First-principles data

compound & symmetry & method & magnetic polarization J (spin only) [T] \\
\hline
NiMn2Se4 & Fd-3m & r2SCAN with spin–orbit coupling & 0.50 \\
CoCu2Al3 & P4/mmm & r2SCAN with spin–orbit coupling & 0.11 \\
Co$_2$TaIn & Fm$\bar{3}$m, no. 225 & r2SCAN with spin–orbit coupling & 0.41 \\
Mg$_2$Ni$_6$B & Fm$\bar{3}$m, no. 225 & r2SCAN with spin–orbit coupling & 0.07 \\